Computed values

crystal; symmetry; functional; remark; E_mix (ref. SnF₃ and PbF₃, both Fm3̄m) [meV per atom]
SnPb3F12; P4/mmm; vdW-DF; doubtful: it includes the strain energy of another functional's geometry; -100.5